Computed values

According to r2SCAN+rVV10, I-42d AgGaTe2(101) on I41/amd YVO4(100) has an ideal work of separation of 0.30 J/m², a shortest interatomic distance across the interface of 1.97 Å and a dipole-induced potential shift at the interface of 0.45 eV.
At the r2SCAN+rVV10 level, I4/mmm Y2BiO2(101) on Pm-3m NiAl(110) shows an ideal work of separation of 1.44 J/m², a shortest interatomic distance across the interface of 1.89 Å and a contact potential difference (CPD) of -0.94 eV.
At the r2SCAN+rVV10 level, Ti3O (0001) (P-31c) on top of InSe (0001) (R3m) (remark: this method failed a lab check: work of separation) shows an ideal work of separation of 2.39 J/m².
According to r2SCAN+rVV10, Cd (0001) in contact with Sn-terminated SrSnO3 (010) (orthorhombic perovskite structure) (remark: this method failed a lab check: a work of adhesion's change between two substrates) has an ideal work of separation of 1.07 J/m², a Wad (capped at 2γ_metal) of 0.92 J/m² and a wetting angle of 0 degrees.
At the r2SCAN+rVV10 level, Fm-3m HfN(100) on Pmmn Cu3Sn(001) shows an ideal work of separation of 1.88 J/m², a shortest interatomic distance across the interface of 2.89 Å and a contact potential difference (CPD) of -2.41 eV.
According to r2SCAN+rVV10, Re (0001) in contact with Ta-terminated Ta2B (001) (CuAl2 structure) has an ideal work of separation of 5.48 J/m², a Wad (capped at 2γ_metal) of 5.48 J/m², a wetting angle of 45 degrees and a separation between the metal and substrate slabs of 2.29 Å.
According to r2SCAN+rVV10, ZnSnAs2 (110) (I-42d) on top of CdS (110) (F-43m) has a work of separation W_sep of 1.30 J/m², a shortest interatomic distance across the interface of 2.35 Å and a dipole-induced energy shift at the interface of -0.13 eV.
At the r2SCAN+rVV10 level, Ir (001) in contact with AlF3 (10−10) (rhombohedral trifluoride structure) (remark: this method failed a lab check: a work of adhesion's change between two substrates) shows an ideal work of separation of 0.16 J/m², a Wad (capped at 2γ_metal) of 0.16 J/m² and a wetting angle of 163 degrees.
At the r2SCAN+rVV10 level, YSe (100) (Fm-3m) on top of Ti (10-10) (P63/mmc) shows an ideal work of separation of 2.01 J/m², a shortest interatomic distance across the interface of 2.58 Å and a contact potential difference (CPD) of -1.20 eV.
At the r2SCAN+rVV10 level, CaCN2 (01-12) (R-3m) on top of TiO2 (110) (P42/mnm) shows an ideal work of separation of 0.69 J/m², a shortest interatomic distance across the interface of 1.98 Å and a dipole-induced potential shift at the interface of -0.81 eV.
According to r2SCAN+rVV10, Ce (001) in contact with YF3 (010) (β-YF3 structure) (remark: this method failed a lab check: a work of adhesion's change between two substrates) has an ideal work of separation of 0.60 J/m², a Wad (capped at 2γ_metal) of 0.60 J/m² and a wetting angle of 126 degrees.
At the r2SCAN+rVV10 level, Pt (111) in contact with MoO2 (010) (tugarinovite structure) (remark: this method failed its lab check) shows an ideal work of separation of 0.96 J/m², a Wad (capped at 2γ_metal) of 0.96 J/m² and a wetting angle of 123 degrees.
At the r2SCAN+rVV10 level, Li2S (111) (Fm-3m) on top of Al2TiO5 (010) (Cmcm) shows an ideal work of separation of 0.44 J/m², a shortest interatomic distance across the interface of 1.96 Å and a dipole-induced potential shift at the interface of -0.30 eV.
According to r2SCAN+rVV10, Fe(110) on WO3(−101) (monoclinic tungsten trioxide structure) (remark: this method failed a lab check: a work of adhesion's change between two substrates) has an ideal work of separation of 1.36 J/m², a Wad (capped at 2γ_metal) of 1.36 J/m² and a wetting angle of 121 degrees.
At the r2SCAN+rVV10 level, Na2S (111) (Fm-3m) on top of Sb2Se3 (100) (Pnma) shows an ideal work of separation of 0.23 J/m², a shortest interatomic distance across the interface of 2.96 Å and a dipole-induced potential shift at the interface of -0.71 eV.
According to r2SCAN+rVV10, Nb (110) in contact with MoO2 (010) (tugarinovite structure) (remark: this method failed its lab check) has an ideal work of separation of 3.39 J/m², a Wad (capped at 2γ_metal) of 3.39 J/m² and a wetting angle of 68 degrees.
At the r2SCAN+rVV10 level, CaZn2As2 (10-11) (P-3m1) on top of ZnO (10-10) (P63mc) shows an ideal work of separation of 1.13 J/m², a shortest interatomic distance across the interface of 2.00 Å and a dipole-induced potential shift at the interface of -0.44 eV.
At the r2SCAN+rVV10 level, Ccce AuSn4(010) on F-43m CdTe(100) (remark: this method failed a lab check: work of separation) shows an ideal work of separation of 0.47 J/m².
At the r2SCAN+rVV10 level, YbHg (110) (Pm-3m) on top of Sb2Te2Se (0001) (R-3m) (remark: this method failed a lab check: work of separation) shows an ideal work of separation of 0.97 J/m².
According to r2SCAN+rVV10, Zr3GeO8 (101) (I-42m) on top of ScPdSb (110) (F-43m) has an ideal work of separation of 1.52 J/m² and a shortest interatomic distance across the interface of 2.04 Å.
According to r2SCAN+rVV10, Cd (0001) in contact with Hf-terminated SrHfO3 (010) (orthorhombic perovskite structure) (remark: this method failed a lab check: a work of adhesion's change between two substrates) has an ideal work of separation of 0.73 J/m², a Wad (capped at 2γ_metal) of 0.73 J/m² and a wetting angle of 54 degrees.
According to r2SCAN+rVV10, TiB (001) (Pnma) on top of MgO (100) (Fm-3m) (remark: this method failed a lab check: work of separation) has an ideal work of separation of 2.04 J/m².
At the r2SCAN+rVV10 level, ZrO2 (100) (P42/nmc) on top of BeSiN2 (010) (Pna21) shows an ideal work of separation of 2.24 J/m², a shortest interatomic distance across the interface of 1.64 Å and a dipole-induced potential shift at the interface of -1.81 eV.
According to r2SCAN+rVV10, Ba2ZnN2 (110) (I4/mmm) on top of Nb2O5 (100) (C2/c) has an ideal work of separation of 1.59 J/m², a shortest interatomic distance across the interface of 1.89 Å and a dipole-induced potential shift at the interface of -2.27 eV.